First-principles data

r2SCAN + T-matrix and Boltzmann transport run on 4H-SiC, Li interstitial, polytype 4H, defect charge +1, excl. free-carrier scattering, directional avg. (remark: this method missed its lab check on dopants that give free carriers; the defect's scattering is probably a little low) finished: lattice thermal conductivity κL (300 K, 1e17 defects/cm³) = 429 W/m·K, phononic thermal conductivity at 300 K with 1 × 10¹⁸ defects per cubic centimeter = 427 W/m·K, lattice thermal conductivity κl (300 K, 1e19 defects/cm³) = 417 W/m·K, phononic thermal conductivity at 300 K with 1 × 10²⁰ defects per cubic centimeter = 353 W/m·K, lattice part of the thermal conductivity at 300 K with 1 × 10²¹ defects per cm³ = 212 W/m·K